Calculations on an In atom (bonded to 4 O; 3.84 Å from the defect) at an O vacancy holding two H (charge 0; as two H on metals; the missing O was bonded to 2 Ga and 1 Zn; nearest metals Ga at 1.9 Å, Zn at 2.1 Å, Ga at 2.2 Å, In at 3.4 Å and Ga at 3.7 Å) in amorphous InGaZnO4 of low density (5.24 g/cm³) with LAK on r2SCAN geometries (remark: such values missed their lab check, which had only other elements; a learned potential made the glass) yield a C_Q (e²qQ/h) of ¹¹⁵In of 344 MHz.